Q: What does r²SCAN on r²SCAN+rVV10 geometries give for an unsupported 6-cation-layer Hf0.5Zr0.5O2 (001) slab cleaved from the monoclinic P21/c phase (Hf and Zr in alternate planes, 2×1 cell, bare, doped with 1 Be for Hf and 1 O vacancy per 53 Å² cell, dopants in the second cation layer at the face with the lower vacuum level before doping) (remark: the same calculation in r2SCAN+rVV10 missed its lab check)?
A: The Be segregation energy from the middle of the slab, negative values favourable is -0.657 eV per Be.